{"formula": "LiMo2SbO8", "sg": "C2/c, #15", "case": "(001) surface, half a plane of LiO2 termination above O, from the bulk band edges", "xc": "r²SCAN", "E_vac − E_CBM [eV]": 5.4}